{"formula": "CaClBr", "sg": "P21/m, no. 11", "xc": "RS-DDH", "computed energy band gap [eV]": 7.53}
{"formula": "zinc-blende beryllium selenide", "xc": "DFT (LDA)", "static dielectric constant ε0": 7.7}
{"formula": "Na2SrS2", "sg": "P-3m1, no. 164", "case": "with the lattice vectors of Na2BaS2", "xc": "DD-r2SCANH", "computed energy band gap [eV]": 4.56}
{"formula": "NaGeAs", "sg": "P63mc, no. 186", "xc": "PET-OMat-S (machine-learned potential)", "formation energy from the elements [eV/atom]": -0.28}
{"formula": "WRu3Co2", "sg": "P-6m2", "xc": "r2SCAN+rVV10", "net magnetic moment μ [μ_B/atom]": 0.62}
{"formula": "PbMgSSe", "sg": "C2/m", "xc": "hybrid DFT (HSE06)", "formation energy from the elements [eV/atom]": -0.95}
{"formula": "CaPbF6", "sg": "Fm-3m", "case": "at 2 GPa", "xc": "GLLB-SC", "computed direct gap Eg,dir [eV]": 7.467}
{"formula": "LaHfIr2", "sg": "P4/mmm", "xc": "DFT (LDA)", "remark": "without LO-TO splitting", "highest optical phonon frequency at Γ [cm⁻¹]": 176}